Computed values

At the r2SCAN level, VCu3Zn2 (P4/mmm) shows a plasma frequency of 5.46 eV, a rms Fermi velocity of 5.64 ×10⁵ m/s, a resistivity times mean free path of 10.9 ×10⁻¹⁶ Ω m², a lowest plasma frequency of 3.61 eV, a highest plasma frequency of 6.17 eV and a resistivity times mean free path along best axis of 9.07 ×10⁻¹⁶ Ω m².
According to r2SCAN, V2Fe2Co2GeSi (No. 115) has a resistivity times mean free path along worst axis of 36.5 ×10⁻¹⁶ Ω m² and a spin polarisation of current of 85 %.
At the r²SCAN+rVV10 shifted to the HSE06 gap level, Na3ReCl7 (No. 8) shows a refractive index at 589 nm (at 26° from c) of 1.75, a refractive index at 589 nm (along b) of 1.76 and a refractive index at 589 nm (at 31° from a) of 1.77.
According to r²SCAN shifted to the HSE06 gap, Sr3CrN4 (Pnma) has a refractive index at 589 nm (along a) of 2.64, a refractive index at 589 nm (along b) of 2.69 and a refractive index at 589 nm (along c) of 2.62.
According to r2SCAN, Zn2In2Ga3 (No. 12) has a bulk modulus of 54 GPa.
According to r2SCAN, Dy5(BO3)2F9 (No. 15) has a mean electron effective mass of 1.20 m_e.
At the r2SCAN level, Sc5NiRu4 (P4/mmm) shows a resistivity times mean free path along worst axis of 10.6 ×10⁻¹⁶ Ω m².
According to r2SCAN, ZrPtCuSi2 (I-4m2) has a formation energy of -0.8 eV/atom.
At the r2SCAN level, La2Pd4GaAs3 (No. 115) shows a field gradient Vzz (La) of -4.30 ×10²¹ V/m², a field gradient's asymmetry (La) of 0.34, a quadrupole coupling size (La) of 21.4 MHz, a highest NQR line (La) of 4.54 MHz, a field gradient Vzz (Ga) of -7.65 ×10²¹ V/m² and a field gradient's asymmetry (Ga) of 0.00.
At the r2SCAN level, Na3PbIn3O8 (R-3m) shows an energy above hull of 36 meV/atom, a cohesive energy of 4.08 eV/atom, a density of 6.14 g/cm³ and a formation energy with spin-orbit coupling of -1.664 eV/atom.
According to r2SCAN, Ca2Ir2P (No. 15) has a reflectance (450 nm) of 40 %, a reflectance (550 nm) of 41 %, a reflectance (633 nm) of 41 % and a reflectance (650 nm) of 42 %.
According to r2SCAN, TlPdGaF6 (No. 149) has an electron density of states mass of 21 m_e, an effective density of conduction states at 300 K of 2.4e+21 per cm³, a distance to the next conduction band of its spin of 0.00 eV, a hole mass of 7.9 m_e, a hole density of states mass of 8.6 m_e and an effective density of valence states at 300 K of 6.3e+20 per cm³.
According to r²SCAN+rVV10, C15H7FO2 (No. 2) has a distance to the next valence band of 0.27 eV.
According to r²SCAN+rVV10, Sr2CaSnN (No. 123) has a volume of 27 Å³/atom.
At the r2SCAN level, hexagonal close-packed Os shows a calculated band gap with spin-orbit coupling of 0.00 eV. Measurements on it find a band gap of 0 eV (a metal, no gap).
According to r2SCAN, Sc5O7 (No. 12) has a resistivity times mean free path along worst axis of 114 ×10⁻¹⁶ Ω m².
According to r2SCAN, FePd9Au2 (No. 123) has a calculated band gap with spin-orbit coupling of 0.00 eV.
According to r2SCAN, CaGeSi (R-3m) has a formation energy of -0.5 eV/atom.
According to r²SCAN+rVV10, La5GaBi2 (Pbam) has an electrons per atom (filled shells, Ga 4p) of 2.2, a band centre from the Fermi level (filled shells, Ga 4p) of -1.09 eV, an electrons per atom (filled shells, Bi 6s) of 1.6, a band centre from the Fermi level (filled shells, Bi 6s) of -10.94 eV, an electrons per atom (filled shells, Bi 6p) of 3.6 and a band centre from the Fermi level (filled shells, Bi 6p) of -2.55 eV.
At the r2SCAN level, AgIr(SO4)2 (C2/m) shows an electron density of states mass of 7.2 m_e, an effective density of conduction states at 300 K of 4.8e+20 per cm³, a distance to the next conduction band of 0.53 eV, a hole mass of 2.8 m_e, a hole density of states mass of 7.8 m_e and an effective density of valence states at 300 K of 5.4e+20 per cm³.
At the r²SCAN+rVV10 level, C14H13CuN5O2 (No. 2) shows a mean Bader basin volume (Cu) of 11.7 Å³, a mean Bader basin volume (C) of 9.3 Å³, a mean Bader basin volume (O) of 14.2 Å³, a mean Bader basin volume (N) of 13.6 Å³ and a mean Bader basin volume (H) of 6.3 Å³.
At the r²SCAN+U level, Mn8O13F3 (No. 6) shows an electrons per atom (filled shells, Mn 3d) of 4.8, a band centre from the valence band top (filled shells, Mn 3d) of -4.55 eV, an electrons per atom (filled shells, O 2p) of 5.0, a band centre from the valence band top (filled shells, O 2p) of -3.75 eV, an electrons per atom (filled shells, F 2p) of 5.6 and a band centre from the valence band top (filled shells, F 2p) of -5.60 eV.
According to r²SCAN+SOC, NaPdPS4 (I4/mcm) has a r2SCAN gap with the coupling of 1.35 eV.
According to r2SCAN, Ba2Au6ZnGa (No. 166) has a mean Bader basin volume (Ba) of 27.8 Å³, a mean Bader basin volume (Au) of 26.9 Å³, a mean Bader basin volume (Zn) of 13.6 Å³ and a mean Bader basin volume (Ga) of 13.0 Å³.
According to r2SCAN, KScS4 (P4/nbm) has a hole mass (in the ab plane) of 0.30 m_e.
At the r²SCAN+rVV10 shifted to the HSE06 gap level, C12H16K2MgN12O16 (No. 12) shows an onset of direct absorption at 1 per μm of 6.34 eV, a calculated onset above band gap of 0.21 eV, an onset of direct absorption at 10 per μm of 6.47 eV, a direct absorption at 589 nm of 0.00 per μm and an efficiency of an ideal solar cell 0.5 μm thick by direct absorption of 0.0 %.
According to r2SCAN, TmFe6Ga6 (No. 71) has an electrons per atom (filled shells, Ga 4p) of 2.3 and a band centre from the Fermi level (filled shells, Ga 4p) of -3.55 eV.
At the r2SCAN level, Nd6N3S4Cl (No. 62) shows an electrons per atom (filled shells, Nd 5d) of 1.7, a band centre from the valence band top (filled shells, Nd 5d) of -2.46 eV, an electrons per atom (filled shells, N 2p) of 4.0, a band centre from the valence band top (filled shells, N 2p) of -1.12 eV, an electrons per atom (filled shells, S 3p) of 4.7 and a band centre from the valence band top (filled shells, S 3p) of -2.04 eV.
At the r2SCAN level, Zr4RhCd (P4/mmm) shows a field gradient Vzz (Rh) of -4.92 ×10²¹ V/m², a field gradient's asymmetry (Rh) of 0.00, a field gradient Vzz (Cd) of -3.95 ×10²¹ V/m² and a field gradient's asymmetry (Cd) of 0.00.
According to r2SCAN, TcO(SO4) (C2/c) has a field gradient Vzz (S) of -1.68 ×10²¹ V/m², a field gradient's asymmetry (S) of 0.73, a quadrupole coupling size (S) of 2.82 MHz and a highest NQR line (S) of 1.53 MHz.
According to r2SCAN, Ca2Pd3AuAl4 (No. 115) has a states at the Fermi level of 0.47 per eV per atom.
At the r2SCAN level, MnZn6 (No. 225) shows a permittivity at 633 nm (ε1) of -10 and a permittivity at 633 nm (ε2) of 29.